First-principles data

- YNb2Al4 (110) (I4/mmm, #139), outermost layer Al, subsurface 2 Nb: r2SCAN meta-GGA WF 4.62 eV
- alpha-PbO, Li substitutional on Pb, in the growth regime where the defect forms most readily: r2SCAN+rVV10 with HSE06 band edges (remark: further charges may be stable) defect formation energy ΔHD,q (q = -1, EF = EV) 1.45 eV
- NbCoSi (001) (Pnma, #62), outermost layer Nb, subsurface Si: r2SCAN meta-GGA outward displacement of the outermost Nb atoms relative to the slab centre -0.17 Å
- 4H-SiC, Al–O defect pair (Al_Si–O_i): HSE06 hybrid DFT (remark: shallow levels aren't counted) highest stable charge state 1 e, lowest stable charge state q_min -3 e
- CaPd2Si2 (101) (I4/mmm, #139), outermost layer Pd, subsurface Si: r2SCAN meta-GGA WF 4.92 eV
- La2Ni3 (001) (Cmce, #64), outermost layer La, subsurface 2 Ni: r2SCAN meta-GGA WF 2.10 eV
- δ-Ni2Si, Sb in dilute solid solution: r2SCAN meta-GGA (remark: it replaces Si; with a chemical potential of -1.27 eV for the replaced atom) solution enthalpy referenced to the pure solute element 0.91 eV
- ErFe2Ge2 (I4/mmm), (101) surface, ending in Er over Fe: r2SCAN meta-GGA WF 2.76 eV
- La2Fe2I (10-13) (P6_3/mmc, #194), outermost layer LaFe, subsurface LaFe and I: r2SCAN+rVV10 E_surf 1.04 J m-2
- stannite Cu2ZnGeS4 (I-42m, #121): r2SCAN with HSE06 band edges p-type pinning level above the valence band edge 0.20 eV, n-type pinning energy below the conduction band minimum 0.79 eV
- Zn3Se2S (Cc, #9): r2SCAN meta-GGA formation energy relative to the convex hull 5 meV atom⁻¹, cohesive energy per atom 2.96 eV per atom, D_calc 4.94 g/cm³
- ordered Cd0.5Zn0.5Se (Cm, #8), interstitial Se: r2SCAN+rVV10 with HSE06 band edges ZPL position for electron capture by a center of charge +1 1.54 eV, relaxation energy E_rel (electron capture, initial charge +1) 0.25 eV, average phonon energy ⟨ħω⟩ for electron trapping at a defect of charge +1 23 meV, S (Huang–Rhys, lower bound) for e⁻ capture at q = +1 11.0, classical CC-diagram barrier to nonradiative electron trapping by a defect of charge +1 1.65 eV, luminescence band maximum for radiative capture of an electron by the defect with charge +1 1.29 eV